Calculated properties

[HSE06] CaLa2ZrO6 (space group R3), Hf substituting for La (site 2 of 2), 1 in 6: theoretical widest gap near the Fermi level = 4.302 eV, theoretical gap between filled and empty levels = 1.144 eV, net spin moment of the cell = 1 μB, largest spin moment on one atom = 0.369 μB
[PET-OMat-S+D3(BJ) (machine-learned potential)] trigonal H2S2Sr (space group P-3m1, no. 164), ultrathin sheet, 2 layers: cleavage energy = 0.33 J/m2
[SevenNet-l3i5 (machine-learned potential)] K2HfH2F4 (space group Amm2): shear modulus (Hill average) = 20.96 GPa, Young's modulus (Hill average) = 54.21 GPa, highest zone-centre vibration of the computed cell = 1491 cm⁻¹, Poisson's ratio (Hill average) = 0.293, longitudinal speed of sound in a polycrystal = 4.080 km/s, transverse speed of sound in a polycrystal = 2.208 km/s
[HSE06] triclinic AlAsGeSr2 (space group P-1, no. 2): theoretical widest gap near the Fermi level = 0.603 eV, theoretical gap between filled and empty levels = 0.603 eV
[r²SCAN] monoclinic Ag2HgS3SnTe (space group Cm, no. 8), (0 1 0) slab, 8.2 Å film: surface energy = 0.26 J/m2
[r2SCAN+SOC] hexagonal PtSc6Se2 (space group P-62m, no. 189): density of states within about 0.4 eV of the Fermi level = 0.977 states/eV per atom
[r²SCAN] monoclinic GaInS2Se (space group Cm, no. 8), (0 1 0) slab, 3.8 Å film: theoretical band gap = 2.54 eV
[GAM] orthorhombic In3IrRh2 (space group Cmmm, no. 65), (0 1 0) slab, 19.7 Å film: work function = 4.43 eV